Calculated properties

Compound  Symmetry  Case  Functional  Remark  Result
BN  F-43m  S on N's site next to interstitial H, charge +1, spin 1/2, about Cs symmetry, nucleus: S with 4 B at 1.72 to 1.80 Å, part of the defect, 1.72 Å from the atom with the most spin  r2SCAN on HSE06 geometries  this charge is never the stable one  ³³S nuclear quadrupole coupling constant -3.49 MHz; integrated spin magnetization in the atom's Voronoi volume 0.031 electrons
amorphous InGaZnO4 with surface OH, after rearrangement  -  recoil ejection of OH from the surface, single trajectory, recoil energy 5.342 eV, whole OH group kicked along the outward surface normal, 2 O–Zn bonds to the surface, group's O atom 0.61 Å below the topmost atom, 1.16 nm² cell, 0 K  r2SCAN molecular dynamics  a learned potential made the glass  peak restoring force F_max on OH 2.93 eV/Å; OH displacement along the outward normal at peak force 0.71 Å; outgoing polar angle θ_out of OH at the point of escape 13 degrees; lateral KE of the ejected OH as it comes clear 0.02 eV; internal kinetic energy of OH at the moment of escape 0.02 eV; kinetic energy of the substrate when the OH group clears the surface 0.16 eV
a-GaZnO (Ga:Zn = 1:1)  -  Ga atom (with a share of the trapped electrons; neighbours O at 1.89, 1.90 and 1.97 Å; nearest metal Zn at 2.56 Å; 1.52 Å from the defect) at an O vacancy (charge 0; the missing O was bonded to 1 Ga and 2 Zn; nearest metals Ga at 1.5 Å, Zn at 1.8 Å, Zn at 2.1 Å, Ga at 2.8 Å and Ga at 3.3 Å)  HSE06 on r2SCAN geometries  such values missed their lab check; a learned potential made the glass  gallium-71 quadrupolar coupling C_Q 38.9 MHz; quadrupolar asymmetry parameter ηQ 0.41
substitutional nitrogen (N_O) with additional fluorine near the a-Al2O3/a-InGaZnO4 heterointerface  -  a-InGaZnO4 side of interface 1, d = 0.2 Å  HISS  one site in one model; includes a wider rearrangement of the stack; its depth differs with its charge; an unsure charge correction; not checked against measurements  F binding energy at fixed charge state q = +5 (free-atom reference, positive = bound) 2.66 eV